First-principles data

Within ωB97X-D3(BJ), gaseous NHCl (name: chlorohydridonitrogen) is found to have an ω_1 (harmonic, 3 modes in ascending order) of 808 cm^-1, an ω_2 (harmonic, 3 modes in ascending order) of 1299 cm^-1 and an ω_3 (harmonic, 3 modes in ascending order) of 3407 cm^-1.
The reaction Hf(OtBu)4 → Hf(OtBu)3* + OtBu* (Hf(OtBu)4 = tetrakis(tert-butoxo)hafnium) at a full inhibitor layer of butylphosphonic acid (bound by BuPO3H2 → PC4H10O3* + ½ H2; 5.4 per nm²), less one molecule per cell, on W(110) (clean surface) (1.48 nm² supercell, gas pressure 10 Pa) was studied in transition-state theory on rev-vdW-DF2//r2SCAN+rVV10 (remark: not checked against measurements; a surface atom is drawn up, over an unknown barrier; from a constrained structure, not a true saddle; the inhibitors move aside, over an unknown barrier; the reference layer relaxed to a lower form; with estimated vibrations), where its log10 k_fwd (k_fwd in s⁻¹, adsorbed reactant) at 250 °C equals -92.7.
CH3CH(CH)NC(CH3)N* → CH3CH(C)NC(CH3)N* + H* on Co(0001) was studied in RPBE//rev-vdW-DF2, where its forward activation barrier from the adsorbed reactant equals 0.62 eV.
SrMg in #221 (relaxed using the r2SCAN functional) was studied in HSE06 + Boltzmann transport with a constant mean free path (remark: the same calculation in r2SCAN missed its lab check), where its apparent carrier concentration from the magnitude of the mean Hall coefficient at 295 K equals 5.94 ×10²² cm⁻³ and its Hall mobility μH at 295 K per nanometer of mean free path equals 0.745 cm² V⁻¹ s⁻¹.
Within r2SCAN+rVV10, an N atom (in C9H24HfN3; bonded to 2 C and Hf) of the adsorbed product of the step Hf(NEtMe)4 → Hf(NEtMe)3* + NEtMe* on bare Ge(100) in the p(2×2) buckled-dimer reconstruction (θ = 0.78 nm⁻²) (remark: the product may have lower forms) is found to have a length of the shortest nitrogen–carbon bond of 1.45 Å, a largest bonded N–C distance of 1.46 Å, a nitrogen–hafnium bond length of 2.02 Å and a z − z(top heavy atom of the adsorbate-free surface) of 3.2 Å.
the gas-phase reaction Mo(CO)5(OH2) → Mo(CO)5 + H2O was studied in PBE0-D3(BJ) (remark: this method missed its lab check), where its bond dissociation energy at 298 K (as an enthalpy) equals 73.6 kJ mol⁻¹ and its ΔS of reaction at T = 298 K and p = 1 bar equals 117 J/(mol K).
Si randomly substituted for Pd in PdSi in #62 (12% of Pd sites, equivalent to 6.2 per 100 total lattice sites, no thermal vibrations, isotropic average) was studied in r2SCAN + Kubo-Greenwood on PBEsol geometries (remark: not checked against measurements; a cell changed shape, which a film might not allow), where its residual resistivity ρ0 equals 109 uOhm cm and its concentration-normalised residual resistivity of the defects equals 17 μΩ cm per % of sites.
gaseous TeI3 (name: tellurium triiodide) was studied in ωB97X-D3(BJ), where its shortest centre–ligand Te–I bond distance equals 2.629 Å, its longest Te–I distance from the central atom to a ligand equals 2.761 Å, its smallest iodine–tellurium–iodine angle equals 95 degrees and its largest ∠I–Te–I equals 143 degrees.
Within a collision-limit estimate on CCSD(T)//PBE0-D3(BJ), the gas-phase reaction CH2F2 → CHF2 + H (remark: not checked against measurements) is found to have a log10 k∞ (s⁻¹), upper bound, 200 °C of -29.8, a log10 k∞ (s⁻¹), upper bound, 300 °C of -21.6 and a log10 k∞ (s⁻¹), upper bound, 400 °C of -15.8.
Within rev-vdW-DF2, AlH3Cl* → AlH3* + Cl* on Ir(111) (remark: this method missed its lab check; a bond is so stretched that an adsorbate may be little more than its pieces; the barrier may be far too high, as the path may not begin at the reactant's lowest pose) is found to have a forward activation barrier from the adsorbed reactant of 1.29 eV.
Chlorine at the carbon position (Cl(C)) in 3C-SiC (+3 charge state, excluding phonon scattering by free carriers) was studied in PBEsol (partly with r2SCAN force constants) + T-matrix and Boltzmann transport (remark: the same calculation in r2SCAN missed its lab check on dopants that give free carriers; the defect's scattering is probably a little low; may not be converged in the phonon mesh; from a small supercell, whose images affect the defect strongly), where its κL at 300 K with 1 × 10¹⁷ defects/cm³ equals 482 W m-1 K-1, its lattice thermal conductivity (LTC) with 1 × 10^18 defects/cm^3 at T = 300 K equals 471 W m-1 K-1, its 300 K lattice thermal conductivity at a defect density of 1E19 cm-3 equals 400 W m-1 K-1, its lattice thermal conductivity (LTC) with 1 × 10^20 defects/cm^3 at T = 300 K equals 236 W m-1 K-1 and its κ_lat(300 K) at a defect concentration of 1×10²¹ cm⁻³ equals 110 W m-1 K-1.
Within r2SCAN+rVV10 on rescaled rev-vdW-DF2 geometries, a substitutional In atom in the top layer of Cu(111) (remark: the same calculation in rev-vdW-DF2 missed its lab check on pure metals) is found to have a formation energy of substitutional In at the Cu site relative to InH3(g) − 3/2 H2(g) and Cu(s) of -2.89 eV and a segregation energy ΔE_seg referenced to a like site 4.1 Å beneath the surface (negative values favour this site) of -1.29 eV.
The etch step (*Si)2(*SiI)SiI + HI(g) → (*Si)(*SiI)SiI2 + *SiH (HI breaking the Si-Si back bond) on Si(100)-(2×1), with one I on each dimer atom (1.18 nm² cell) was studied in r2SCAN+rVV10 (remark: includes the strain of a crowded layer; its k-points omit Γ, so the gap may be too wide), where its E_HOMO (slab, before reaction, vs. vacuum) equals -5.53 eV and its E_LUMO (slab, before reaction, vs. vacuum) equals -4.13 eV.
H3PO4 attack on a SiF3-OSi(OH)F2 cluster representing SiO2 with Si–O bond rupture in aqueous medium (explicit solvation by 3 further H2O, 1 mol dm⁻³ etchant, associative mechanism as an alternative to the lowest route found) was studied in ωB97M-V/C-PCM//B3LYP-D4 (remark: this method missed its lab check; the vibrations don't confirm a saddle), where its Gibbs energy of activation at 25 °C taken as the largest increase from the reactants or any preceding minimum equals 65.0 kJ mol⁻¹.
gaseous SnMe(OMe) (name: methoxo(methyl)tin) was studied in ωB97X-D3(BJ), where its zero-point energy correction equals 2.083 eV.
Within RPBE ΔSCF on r2SCAN+rVV10 geometries, a C atom (in C10H9Ru; bonded to H, 2 C and Ru; one of 6 alike) of reacted RuCp2 (split into C10H9Ru (on Al and Ru) and H (on Ru)) on clean (110)-oriented RuAl surface (θ = 1.00 nm⁻²) (remark: not checked against measurements; other products may be lower) is found to have an EB(C 1s) + Φ(adsorbate-free surface) − EB(C 1s, C bonded to H, 2 C and Ru in RuCp2 gas) of -0.80 eV.